DFT-r2SCAN run on hafnium monocarbide (HfC) [Fm-3m], interstitial B, in 1 bar B2H6 + 1 bar H2, provided no compound precipitates (remark: not checked against measurements) finished: log10 of the solubility in B atoms per host atom (100 °C) = -33.6, log10 of the solubility in B atoms per host atom (400 °C) = -16.1, log10 of the solubility in B atoms per host atom (800 °C) = -7.9